DFT results

Within DFT (LDA), tellurium-I ((0001) in-plane biaxial strain of -1%) is found to have an energy relative to the unstrained structure of 1.045 meV/atom and a direction-averaged in-plane stress σip (positive for tension) of -0.519 GPa.